Calculated properties

Within binary-encounter-Bethe (BEB) theory on G0W0 levels//ωB97X-D3(BJ), gaseous Hf(NMe2)2(NEtMe) (name: bis(dimethylamido)(ethylmethylamido)hafnium) (remark: not checked against measurements) is found to have a rate coefficient for ionization by electron impact (Maxwell–Boltzmann distribution, k_BT_e = 2 eV) of 3.1e-15 m³/s, a rate coefficient for ionization by electron impact (Maxwell–Boltzmann distribution, k_BT_e = 3 eV) of 1.4e-14 m³/s, a rate coefficient for ionization by electron impact (Maxwell–Boltzmann distribution, k_BT_e = 5 eV) of 6.5e-14 m³/s and a rate coefficient for ionization by electron impact (Maxwell–Boltzmann distribution, k_BT_e = 10 eV) of 2.8e-13 m³/s. gaseous WFCl2 (name: dichlorofluorotungsten) was studied in binary-encounter-Bethe (BEB) theory on G0W0 levels//ωB97X-D3(BJ) (remark: not checked against measurements), where its rate coefficient for ionization by electron impact (Maxwell–Boltzmann distribution, k_BT_e = 2 eV) equals 3.8e-16 m³/s, its rate coefficient for ionization by electron impact (Maxwell–Boltzmann distribution, k_BT_e = 3 eV) equals 2.9e-15 m³/s, its rate coefficient for ionization by electron impact (Maxwell–Boltzmann distribution, k_BT_e = 5 eV) equals 1.8e-14 m³/s and its rate coefficient for ionization by electron impact (Maxwell–Boltzmann distribution, k_BT_e = 10 eV) equals 9.3e-14 m³/s. gaseous TiCpBr2 (name: dibromo(cyclopentadienyl)titanium) was studied in binary-encounter-Bethe (BEB) theory on G0W0 levels//ωB97X-D3(BJ) (remark: not checked against measurements), where its rate coefficient for ionization by electron impact (Maxwell–Boltzmann distribution, k_BT_e = 2 eV) equals 8.9e-16 m³/s, its rate coefficient for ionization by electron impact (Maxwell–Boltzmann distribution, k_BT_e = 3 eV) equals 6.7e-15 m³/s, its rate coefficient for ionization by electron impact (Maxwell–Boltzmann distribution, k_BT_e = 5 eV) equals 4e-14 m³/s and its rate coefficient for ionization by electron impact (Maxwell–Boltzmann distribution, k_BT_e = 10 eV) equals 1.9e-13 m³/s. gaseous GaPhCl2 (name: dichloro(phenyl)gallium) was studied in binary-encounter-Bethe (BEB) theory on G0W0 levels//ωB97X-D3(BJ) (remark: not checked against measurements), where its rate coefficient for ionization by electron impact (Maxwell–Boltzmann distribution, k_BT_e = 2 eV) equals 5.6e-16 m³/s, its rate coefficient for ionization by electron impact (Maxwell–Boltzmann distribution, k_BT_e = 3 eV) equals 4.8e-15 m³/s, its rate coefficient for ionization by electron impact (Maxwell–Boltzmann distribution, k_BT_e = 5 eV) equals 3.1e-14 m³/s and its rate coefficient for ionization by electron impact (Maxwell–Boltzmann distribution, k_BT_e = 10 eV) equals 1.6e-13 m³/s. Within binary-encounter-Bethe (BEB) theory on G0W0 levels//ωB97X-D3(BJ), gaseous In(EtCp)Me2 (name: (ethylcyclopentadienyl)dimethylindium) (remark: not checked against measurements) is found to have a rate coefficient for ionization by electron impact (Maxwell–Boltzmann distribution, k_BT_e = 2 eV) of 1.4e-15 m³/s, a rate coefficient for ionization by electron impact (Maxwell–Boltzmann distribution, k_BT_e = 3 eV) of 8.5e-15 m³/s, a rate coefficient for ionization by electron impact (Maxwell–Boltzmann distribution, k_BT_e = 5 eV) of 4.7e-14 m³/s and a rate coefficient for ionization by electron impact (Maxwell–Boltzmann distribution, k_BT_e = 10 eV) of 2.2e-13 m³/s. Within binary-encounter-Bethe (BEB) theory on G0W0 levels//ωB97X-D3(BJ), gaseous TiCp2Cl (name: chlorobis(cyclopentadienyl)titanium) (remark: not checked against measurements) is found to have a rate coefficient for ionization by electron impact (Maxwell–Boltzmann distribution, k_BT_e = 2 eV) of 1.4e-15 m³/s, a rate coefficient for ionization by electron impact (Maxwell–Boltzmann distribution, k_BT_e = 3 eV) of 9.1e-15 m³/s, a rate coefficient for ionization by electron impact (Maxwell–Boltzmann distribution, k_BT_e = 5 eV) of 5.1e-14 m³/s and a rate coefficient for ionization by electron impact (Maxwell–Boltzmann distribution, k_BT_e = 10 eV) of 2.4e-13 m³/s. gaseous CF3OO (name: trifluoromethylperoxyl radical) was studied in binary-encounter-Bethe (BEB) theory on G0W0 levels//ωB97X-D3(BJ) (remark: not checked against measurements), where its rate coefficient for ionization by electron impact (Maxwell–Boltzmann distribution, k_BT_e = 2 eV) equals 2.3e-17 m³/s, its rate coefficient for ionization by electron impact (Maxwell–Boltzmann distribution, k_BT_e = 3 eV) equals 3.3e-16 m³/s, its rate coefficient for ionization by electron impact (Maxwell–Boltzmann distribution, k_BT_e = 5 eV) equals 3.6e-15 m³/s and its rate coefficient for ionization by electron impact (Maxwell–Boltzmann distribution, k_BT_e = 10 eV) equals 2.9e-14 m³/s. Within binary-encounter-Bethe (BEB) theory on G0W0 levels//ωB97X-D3(BJ), gaseous Al(OMe) (name: methoxoaluminium) (remark: not checked against measurements) is found to have a rate coefficient for ionization by electron impact (Maxwell–Boltzmann distribution, k_BT_e = 2 eV) of 4.9e-16 m³/s, a rate coefficient for ionization by electron impact (Maxwell–Boltzmann distribution, k_BT_e = 3 eV) of 3.1e-15 m³/s, a rate coefficient for ionization by electron impact (Maxwell–Boltzmann distribution, k_BT_e = 5 eV) of 1.6e-14 m³/s and a rate coefficient for ionization by electron impact (Maxwell–Boltzmann distribution, k_BT_e = 10 eV) of 7e-14 m³/s. gaseous Me2NNH2 (name: 1,1-dimethylhydrazine) was studied in binary-encounter-Bethe (BEB) theory on G0W0 levels//ωB97X-D3(BJ) (remark: not checked against measurements), where its rate coefficient for ionization by electron impact (Maxwell–Boltzmann distribution, k_BT_e = 2 eV) equals 3e-16 m³/s, its rate coefficient for ionization by electron impact (Maxwell–Boltzmann distribution, k_BT_e = 3 eV) equals 2.2e-15 m³/s, its rate coefficient for ionization by electron impact (Maxwell–Boltzmann distribution, k_BT_e = 5 eV) equals 1.4e-14 m³/s and its rate coefficient for ionization by electron impact (Maxwell–Boltzmann distribution, k_BT_e = 10 eV) equals 7.5e-14 m³/s. gaseous NbCl4(NHMe) (name: tetrachloro(methylamido)niobium) was studied in binary-encounter-Bethe (BEB) theory on G0W0 levels//ωB97X-D3(BJ) (remark: not checked against measurements), where its rate coefficient for ionization by electron impact (Maxwell–Boltzmann distribution, k_BT_e = 2 eV) equals 4.7e-16 m³/s, its rate coefficient for ionization by electron impact (Maxwell–Boltzmann distribution, k_BT_e = 3 eV) equals 4.5e-15 m³/s, its rate coefficient for ionization by electron impact (Maxwell–Boltzmann distribution, k_BT_e = 5 eV) equals 3.2e-14 m³/s and its rate coefficient for ionization by electron impact (Maxwell–Boltzmann distribution, k_BT_e = 10 eV) equals 1.7e-13 m³/s. Within binary-encounter-Bethe (BEB) theory on Hartree-Fock orbitals with an ωB97M-V threshold, gaseous Ti(OMe)4(AsH3) (name: (arsine)tetramethoxotitanium) (remark: not checked against measurements) is found to have a rate coefficient for ionization by electron impact (Maxwell–Boltzmann distribution, k_BT_e = 2 eV) of 4.3e-16 m³/s, a rate coefficient for ionization by electron impact (Maxwell–Boltzmann distribution, k_BT_e = 3 eV) of 3.8e-15 m³/s, a rate coefficient for ionization by electron impact (Maxwell–Boltzmann distribution, k_BT_e = 5 eV) of 2.7e-14 m³/s and a rate coefficient for ionization by electron impact (Maxwell–Boltzmann distribution, k_BT_e = 10 eV) of 1.5e-13 m³/s. Within binary-encounter-Bethe (BEB) theory on G0W0 levels//ωB97X-D3(BJ), gaseous SnCl3(NC4H8) (name: trichloro(pyrrolidino)tin) (remark: not checked against measurements) is found to have a rate coefficient for ionization by electron impact (Maxwell–Boltzmann distribution, k_BT_e = 2 eV) of 5e-16 m³/s, a rate coefficient for ionization by electron impact (Maxwell–Boltzmann distribution, k_BT_e = 3 eV) of 4.7e-15 m³/s, a rate coefficient for ionization by electron impact (Maxwell–Boltzmann distribution, k_BT_e = 5 eV) of 3.3e-14 m³/s and a rate coefficient for ionization by electron impact (Maxwell–Boltzmann distribution, k_BT_e = 10 eV) of 1.8e-13 m³/s. gaseous Mn(OH)(hfac) (name: (hexafluoroacetylacetonato)(hydroxo)manganese) was studied in binary-encounter-Bethe (BEB) theory on Hartree-Fock orbitals with an ωB97M-V threshold (remark: not checked against measurements), where its rate coefficient for ionization by electron impact (Maxwell–Boltzmann distribution, k_BT_e = 2 eV) equals 1.5e-16 m³/s, its rate coefficient for ionization by electron impact (Maxwell–Boltzmann distribution, k_BT_e = 3 eV) equals 1.4e-15 m³/s, its rate coefficient for ionization by electron impact (Maxwell–Boltzmann distribution, k_BT_e = 5 eV) equals 1.2e-14 m³/s and its rate coefficient for ionization by electron impact (Maxwell–Boltzmann distribution, k_BT_e = 10 eV) equals 8.2e-14 m³/s. Within binary-encounter-Bethe (BEB) theory on G0W0 levels//ωB97X-D3(BJ), gaseous RhF2(NH2) (name: amidodifluororhodium) (remark: not checked against measurements; a ground state's spin is unsure) is found to have a rate coefficient for ionization by electron impact (Maxwell–Boltzmann distribution, k_BT_e = 2 eV) of 1.8e-16 m³/s, a rate coefficient for ionization by electron impact (Maxwell–Boltzmann distribution, k_BT_e = 3 eV) of 1.6e-15 m³/s, a rate coefficient for ionization by electron impact (Maxwell–Boltzmann distribution, k_BT_e = 5 eV) of 1.2e-14 m³/s and a rate coefficient for ionization by electron impact (Maxwell–Boltzmann distribution, k_BT_e = 10 eV) of 6.5e-14 m³/s. Within binary-encounter-Bethe (BEB) theory on G0W0 levels//ωB97X-D3(BJ), gaseous ZrMeCl3 (name: trichloro(methyl)zirconium) (remark: not checked against measurements) is found to have a rate coefficient for ionization by electron impact (Maxwell–Boltzmann distribution, k_BT_e = 2 eV) of 3e-16 m³/s, a rate coefficient for ionization by electron impact (Maxwell–Boltzmann distribution, k_BT_e = 3 eV) of 3.1e-15 m³/s, a rate coefficient for ionization by electron impact (Maxwell–Boltzmann distribution, k_BT_e = 5 eV) of 2.3e-14 m³/s and a rate coefficient for ionization by electron impact (Maxwell–Boltzmann distribution, k_BT_e = 10 eV) of 1.2e-13 m³/s. gaseous BeS (name: beryllium monosulfide) was studied in binary-encounter-Bethe (BEB) theory on G0W0 levels//ωB97X-D3(BJ) (remark: not checked against measurements), where its rate coefficient for ionization by electron impact (Maxwell–Boltzmann distribution, k_BT_e = 2 eV) equals 6.3e-16 m³/s, its rate coefficient for ionization by electron impact (Maxwell–Boltzmann distribution, k_BT_e = 3 eV) equals 4e-15 m³/s, its rate coefficient for ionization by electron impact (Maxwell–Boltzmann distribution, k_BT_e = 5 eV) equals 1.9e-14 m³/s and its rate coefficient for ionization by electron impact (Maxwell–Boltzmann distribution, k_BT_e = 10 eV) equals 7.5e-14 m³/s. Within binary-encounter-Bethe (BEB) theory on G0W0 levels//ωB97X-D3(BJ), gaseous HfCpF2 (name: (cyclopentadienyl)difluorohafnium) (remark: not checked against measurements) is found to have a rate coefficient for ionization by electron impact (Maxwell–Boltzmann distribution, k_BT_e = 2 eV) of 9.4e-16 m³/s, a rate coefficient for ionization by electron impact (Maxwell–Boltzmann distribution, k_BT_e = 3 eV) of 5.2e-15 m³/s, a rate coefficient for ionization by electron impact (Maxwell–Boltzmann distribution, k_BT_e = 5 eV) of 2.7e-14 m³/s and a rate coefficient for ionization by electron impact (Maxwell–Boltzmann distribution, k_BT_e = 10 eV) of 1.3e-13 m³/s. Within binary-encounter-Bethe (BEB) theory on G0W0 levels//ωB97X-D3(BJ), gaseous Y(OH)(OiPr)2 (name: hydroxodiisopropoxoyttrium) (remark: not checked against measurements) is found to have a rate coefficient for ionization by electron impact (Maxwell–Boltzmann distribution, k_BT_e = 2 eV) of 6.6e-16 m³/s, a rate coefficient for ionization by electron impact (Maxwell–Boltzmann distribution, k_BT_e = 3 eV) of 5.5e-15 m³/s, a rate coefficient for ionization by electron impact (Maxwell–Boltzmann distribution, k_BT_e = 5 eV) of 3.6e-14 m³/s and a rate coefficient for ionization by electron impact (Maxwell–Boltzmann distribution, k_BT_e = 10 eV) of 1.9e-13 m³/s. Within binary-encounter-Bethe (BEB) theory on G0W0 levels//ωB97X-D3(BJ), gaseous Ni(MeCp)H (name: hydrido(methylcyclopentadienyl)nickel) (remark: not checked against measurements) is found to have a rate coefficient for ionization by electron impact (Maxwell–Boltzmann distribution, k_BT_e = 2 eV) of 6.3e-16 m³/s, a rate coefficient for ionization by electron impact (Maxwell–Boltzmann distribution, k_BT_e = 3 eV) of 4.3e-15 m³/s, a rate coefficient for ionization by electron impact (Maxwell–Boltzmann distribution, k_BT_e = 5 eV) of 2.5e-14 m³/s and a rate coefficient for ionization by electron impact (Maxwell–Boltzmann distribution, k_BT_e = 10 eV) of 1.2e-13 m³/s. gaseous Ni(OAc) (name: (acetato)nickel) was studied in binary-encounter-Bethe (BEB) theory on G0W0 levels//ωB97X-D3(BJ) (remark: not checked against measurements), where its rate coefficient for ionization by electron impact (Maxwell–Boltzmann distribution, k_BT_e = 2 eV) equals 3.9e-16 m³/s, its rate coefficient for ionization by electron impact (Maxwell–Boltzmann distribution, k_BT_e = 3 eV) equals 2.8e-15 m³/s, its rate coefficient for ionization by electron impact (Maxwell–Boltzmann distribution, k_BT_e = 5 eV) equals 1.6e-14 m³/s and its rate coefficient for ionization by electron impact (Maxwell–Boltzmann distribution, k_BT_e = 10 eV) equals 8.2e-14 m³/s. gaseous Si(O)H(OH) (name: hydrido(hydroxo)oxosilicon) was studied in binary-encounter-Bethe (BEB) theory on G0W0 levels//ωB97X-D3(BJ) (remark: not checked against measurements), where its rate coefficient for ionization by electron impact (Maxwell–Boltzmann distribution, k_BT_e = 2 eV) equals 9.2e-17 m³/s, its rate coefficient for ionization by electron impact (Maxwell–Boltzmann distribution, k_BT_e = 3 eV) equals 9.3e-16 m³/s, its rate coefficient for ionization by electron impact (Maxwell–Boltzmann distribution, k_BT_e = 5 eV) equals 7.1e-15 m³/s and its rate coefficient for ionization by electron impact (Maxwell–Boltzmann distribution, k_BT_e = 10 eV) equals 4.1e-14 m³/s. Within binary-encounter-Bethe (BEB) theory on G0W0 levels//ωB97X-D3(BJ), gaseous GaMe(OH) (name: hydroxo(methyl)gallium) (remark: not checked against measurements) is found to have a rate coefficient for ionization by electron impact (Maxwell–Boltzmann distribution, k_BT_e = 2 eV) of 3.6e-16 m³/s, a rate coefficient for ionization by electron impact (Maxwell–Boltzmann distribution, k_BT_e = 3 eV) of 2.3e-15 m³/s, a rate coefficient for ionization by electron impact (Maxwell–Boltzmann distribution, k_BT_e = 5 eV) of 1.3e-14 m³/s and a rate coefficient for ionization by electron impact (Maxwell–Boltzmann distribution, k_BT_e = 10 eV) of 6.1e-14 m³/s. Within binary-encounter-Bethe (BEB) theory on G0W0 levels//ωB97X-D3(BJ), gaseous AuCl(CNMe) (name: chloro(methyl isocyanide)gold) (remark: not checked against measurements) is found to have a rate coefficient for ionization by electron impact (Maxwell–Boltzmann distribution, k_BT_e = 2 eV) of 5.8e-16 m³/s, a rate coefficient for ionization by electron impact (Maxwell–Boltzmann distribution, k_BT_e = 3 eV) of 4.4e-15 m³/s, a rate coefficient for ionization by electron impact (Maxwell–Boltzmann distribution, k_BT_e = 5 eV) of 2.6e-14 m³/s and a rate coefficient for ionization by electron impact (Maxwell–Boltzmann distribution, k_BT_e = 10 eV) of 1.3e-13 m³/s. gaseous GeMe2Br2 (name: dibromodimethylgermane) was studied in binary-encounter-Bethe (BEB) theory on Hartree-Fock orbitals with an ωB97M-V threshold (remark: not checked against measurements), where its rate coefficient for ionization by electron impact (Maxwell–Boltzmann distribution, k_BT_e = 2 eV) equals 4.1e-16 m³/s.